## Mg substituting for Ti at the (011) twin boundary in C54 TiSi2, 0.88 solute atoms per nm², with a the shortest axis and c the longest
r²SCAN results
d_min(Mg-Si): 2.74 Å
d_min(Mg-Ti): 3.09 Å
Mg solute Bader net charge: 1.62 e
Δδ_n (normal expansion, relative to clean GB): 0.03 Å